First-principles data

According to DFT-PBEsol, a film, in (110) orientation, of NiCu4 (~8 Å slab cut parallel to {210} of the cubic parent structure, with Ir occupying the outermost Cu sites) has a density of states within about 0.2 eV of the Fermi level of 1.320 states/eV per atom, a spin polarisation near the Fermi level of -52.35 % and a largest spin moment on one atom of 0.639 μB.
According to optB88-vdW, tetragonal Ca5Au4Ge(110) (#123) (10.0 Å slab) has a density of states within about 0.2 eV of the Fermi level of 0.584 states/eV per atom.
At the rev-vdW-DF2 level, a 2D form of monoclinic MoReS4 (#7) (number of layers: 2) shows a density of states within about 0.2 eV of the Fermi level of 0.546 states/eV per atom.
According to DFT-r2SCAN, rhombohedral Y3C(11-20) (#166) (7.1 Å slab) has a density of states within about 0.2 eV of the Fermi level of 0.833 states/eV per atom.